α-quartz SiO2(10-10) with a vicinal silanol density of 7.6 nm⁻², etch step (*O)3SiF + HF(g) → (*O)2SiF2 + *OH (HF breaking the Si-O back bond), cell area 1.31 nm²
functional: HSE06-D3(BJ)//r²SCAN+rVV10 with a CCSD(T) cluster correction
remark: r2SCAN+rVV10 missed its lab check on barriers; a lower path may exist
activation energy from the adsorbed state: 2.05 eV
ETS (relative to separated reactants): 1.41 eV
reverse barrier height: 1.71 eV